When K3GdBr3Cl3 in R3 is calculated with r²SCAN+rVV10, the C15 is -1.0 GPa. When SrHfRh₂ in P4/mmm is calculated with r2SCAN meta-GGA, the C11 is 188 GPa, the C12 is 71.9 GPa, the C13 is 60.5 GPa, the C33 is 175 GPa, the C44 is 32.7 GPa and the C66 is 39.9 GPa. When full-Heusler Ni₂MnSb is calculated with r2SCAN meta-GGA, the C11 is 154 GPa, the C12 is 147 GPa and the C44 is 79.8 GPa. When InIrS in Pmn2₁ is calculated with r2SCAN meta-GGA, the C11 is 189 GPa, the C12 is 59.8 GPa, the C13 is 87.6 GPa, the C22 is 187 GPa, the C23 is 87.1 GPa and the C33 is 206 GPa. When Cu₃Ag in C2/m is calculated with r2SCAN meta-GGA, the C11 is 171 GPa, the C12 is 124 GPa, the C13 is 116 GPa, the C22 is 218 GPa, the C23 is 98.0 GPa and the C33 is 191 GPa. When TiRh₄Zn₂Ga in P4/mmm is calculated with r2SCAN meta-GGA, the C11 is 342 GPa, the C12 is 126 GPa, the C13 is 162 GPa, the C33 is 309 GPa, the C44 is 105 GPa and the C66 is 86.0 GPa. We ran r2SCAN meta-GGA on Ta₆C₅ in P3₁12 and found that its C11 is 512 GPa, its C12 is 151 GPa, its C13 is 178 GPa, its C33 is 508 GPa, its C44 is 209 GPa and its C15 is 31.2 GPa. When IrSn₂ in Fm3̄m is calculated with r2SCAN meta-GGA, the C11 is 185 GPa, the C12 is 102 GPa and the C44 is 30.2 GPa. When Zr₂Pd₃Au₄ in C2/m is calculated with r2SCAN meta-GGA, the C46 is -7.5 GPa. When Rb2TiBr6 in Fm-3m is calculated with r²SCAN+rVV10, the C11 is 25.2 GPa, the C12 is 13.8 GPa and the C44 is 12.6 GPa. When Rh₄CuZn₅ in P4/mmm is calculated with r2SCAN meta-GGA, the C11 is 235 GPa, the C12 is 154 GPa, the C13 is 146 GPa, the C33 is 253 GPa, the C44 is 103 GPa and the C66 is 114 GPa. When V₃Mn₂Ru in P4/mmm is calculated with r2SCAN meta-GGA, the C11 is 245 GPa, the C12 is 57.7 GPa, the C13 is 58.4 GPa, the C33 is 219 GPa, the C44 is 98.1 GPa and the C66 is 95.1 GPa. We ran r2SCAN meta-GGA on Nb₃W₂Mo₂ in P1̄ and found that its C11 is 320 GPa, its C12 is 197 GPa, its C13 is 199 GPa, its C22 is 364 GPa, its C23 is 168 GPa and its C33 is 359 GPa. We ran r2SCAN meta-GGA on Mg₂Zn₃Ga₂ in C2/m and found that its C44 is 12.3 GPa, its C55 is 40.1 GPa, its C66 is 14.8 GPa, its C15 is -5.7 GPa, its C25 is 23.0 GPa and its C35 is -12.3 GPa. We ran r2SCAN meta-GGA on FeRh₃Al₂ in P4/mmm and found that its C11 is 333 GPa, its C12 is 146 GPa, its C13 is 166 GPa, its C33 is 321 GPa, its C44 is 123 GPa and its C66 is 125 GPa. We ran r²SCAN+rVV10 on C₆H₄CuN₂O₁₀ in C2/c and found that its C46 is -0.4 GPa.